Simulation summary

Formula & Symmetry & Case & Method & Calculated band gap [eV] & experimental value \\
\hline
alpha-CuInSe$_{2}$ & - & biaxially strained by +2.4% in the (110) plane & LDA & 0.0 & unstrained CuInSe2 (chalcopyrite, I-42d): band gap = 1.02 eV (approximate) \\
Co$_{3}$Al$_{2}$Ge$_{2}$ & Immm, no. 71 & +1% biaxial strain in (100), no Poisson relaxation & HSE06 & 0.0 & - \\